Task: estimate the r²SCAN result for Ru migration by the vacancy mechanism in TaN [P-62m] (on Ta's site, paired with a vacancy of Ta).
Answer: QTAIM charge of Ru in the ground-state configuration 0.16 e, μ(Ru) in the lowest-energy state 0 Bohr magnetons, relaxation volume in the lowest-energy state -4.5 Å^3, closest Ru-N contact in the lowest-energy structure 2.03 Å and closest Ru-Ta contact in the lowest-energy structure 2.55 Å

Q: What does r2SCAN on r2SCAN+rVV10 geometries give for a surface Ru atom (bonded to O and 9 Ru, and to O of the adsorbate; 1.1 Å below the adsorbate-free surface's top heavy atom) beside intact adsorbed 2,2,6,6-tetramethyl-3,5-heptanedione (enol) on Ru(0001)-(2×2) with 0.25 ML of O in hcp sites (areal coverage of 0.57 per square nanometer)?
A: The Ru Bader charge (ground state) is 0.31 e and the Bader charge on core-ionised Ru, counting the hole's positive charge is 0.00 e.